Compound; Symmetry; Theory; Result
MgO2V; C2/m; DFT-HSE06; "calculated largest eigenvalue gap in the neighborhood of the Fermi level 2.911 eV; calculated energy gap between occupied and unoccupied states 2.911 eV; maximum local spin moment 2.562 μ_B"
Mg2Pb3S4Se; C2/m; DFT-HSE06; "calculated largest eigenvalue gap in the neighborhood of the Fermi level 0.870 eV; calculated energy gap between occupied and unoccupied states 0.870 eV"